DFT results

When ferroelectric t-PbZr0.5Ti0.5O3(001) (P4mm) between (001)-oriented vanadium plates with no voltage across them (17 cation planes thick, ending in (Zr,Ti)O2, ordered alloy, bcc V strained to fit the film, abrupt single-domain model, planes counted from the interface that the polarization points away from) is calculated with r²SCAN+rVV10 (remark: not checked against measurements; the electrode is strained by up to 5.3%), the average cation charge from Bader analysis in cation layer 13 is 2.45 e, the average cation charge from Bader analysis in cation layer 14 is 1.40 e, the average cation charge from Bader analysis in cation layer 15 is 2.44 e, the average cation charge from Bader analysis in cation layer 16 is 1.39 e and the average cation charge from Bader analysis in cation layer 17 is 1.85 e.